[r²SCAN] rhombohedral RhCoCa3O6 in R-3c, In_Rh, site fraction 1/4 (remark: doubtful: the run may have ended in a false, metastable or unconverged electronic or spin state): density of states within about 0.4 eV of the Fermi level = 0.368 states/eV per atom, spin polarisation near the Fermi level = -75.41 %
[GGA-PBEsol] tetragonal Ga3NiRh2 in P4/mmm, Zn_Ga (14-fold site), site fraction 1/12: density of states within about 0.4 eV of the Fermi level = 0.435 states/eV per atom
[BEEF-vdW] omega-phase Ti: density of states within about 0.4 eV of the Fermi level = 1.213 states/eV per atom
[GGA-PBEsol] rhombohedral RuCo3Ta2 in R-3m: density of states within about 0.4 eV of the Fermi level = 1.387 states/eV per atom, spin polarisation near the Fermi level = -2.51 %, largest spin moment on one atom = 0.136 μB
[r2SCAN+rVV10] cubic InPtV6 in Pm-3: density of states within about 0.4 eV of the Fermi level = 1.144 states/eV per atom
[HSE] ZnTi3C2 MAX phase, Hf_Ti (3-fold site), site fraction 1/24: density of states within about 0.4 eV of the Fermi level = 0.304 states/eV per atom
[optB88-vdW] cubic MnW2Ti in F-43m, Mo_Mn, site fraction 1/8: density of states within about 0.4 eV of the Fermi level = 0.702 states/eV per atom
[HSE] L12 NbCo3 in Pm-3m: density of states within about 0.4 eV of the Fermi level = 0.414 states/eV per atom
[r2SCAN+D3(BJ)] monoclinic Cu6Pd6Y in C2/m, neutral V_Cu (site 1 of 2), 26 atoms/cell: density of states within about 0.4 eV of the Fermi level = 0.304 states/eV per atom
[r²SCAN] monoclinic Fe2VS4 in Pm: density of states within about 0.4 eV of the Fermi level = 0.591 states/eV per atom
[GGA-PBEsol] orthorhombic FeRe in Pmma: density of states within about 0.4 eV of the Fermi level = 0.979 states/eV per atom
[LDA] trigonal SnGa2Co2 in P-3m1: density of states within about 0.4 eV of the Fermi level = 0.691 states/eV per atom
[r²SCAN] tetragonal Al3CuNi3Pt in P4mm, Rh_Pt, site fraction 1/4: density of states within about 0.4 eV of the Fermi level = 0.422 states/eV per atom
[LDA] triclinic Ga2Rh4Mg5 in P-1: density of states within about 0.4 eV of the Fermi level = 0.271 states/eV per atom
[HSE] ScHfSb in P4/nmm, In substituting for Sb, 1 in 8: density of states within about 0.4 eV of the Fermi level = 0.551 states/eV per atom
[GGA-PBEsol] tetragonal Sn4MoNb in I4/mcm, Al_Sn, 6.25% Al doping: density of states within about 0.4 eV of the Fermi level = 0.601 states/eV per atom
[HSE] trigonal Zr6NO in P-31c, B_O, site fraction 1/4: density of states within about 0.4 eV of the Fermi level = 0.491 states/eV per atom
[r2SCAN+rVV10] tetragonal AuPt5 in P4/mmm, Al_Pt (site 3 of 3), site fraction 1/20: density of states within about 0.4 eV of the Fermi level = 1.083 states/eV per atom
[r²SCAN] trigonal W3V2CN4 in P3m1, neutral Vac_N (site 4 of 4), 40 atoms/cell: density of states within about 0.4 eV of the Fermi level = 0.294 states/eV per atom
[AM05] orthorhombic Al4Cu2NiIr in Cmm2, neutral Ir_Cu, 32 atoms/cell: density of states within about 0.4 eV of the Fermi level = 0.223 states/eV per atom
[r2SCAN+SOC] orthorhombic Al3InPd4La2 in C222: density of states within about 0.4 eV of the Fermi level = 0.632 states/eV per atom
[HSE] PtCoO2 in R-3m, Au substituting for Pt, 1 in 7 (remark: doubtful: the average over energy may be far from the value at the Fermi level itself, and can even change the other way): density of states within about 0.4 eV of the Fermi level = 0.077 states/eV per atom
[HSE] cubic W5V3 in Im-3m: density of states within about 0.4 eV of the Fermi level = 0.503 states/eV per atom
[HSE] Mg3Sc3CuGe2 in P31m: density of states within about 0.4 eV of the Fermi level = 0.300 states/eV per atom